At the PET-MAD-S 1.6 (machine-learned potential) level, TiSnSe4 (space group P2/m) (remark: doubtful: it includes the strain energy of another functional's geometry) shows a formation energy from the elements of -0.80 eV atom⁻¹.
At the DFT (PBEsol) level, CsTlAs₂F₁₂ (space group P1̄) shows a formation energy from the elements of -2.22 eV atom⁻¹.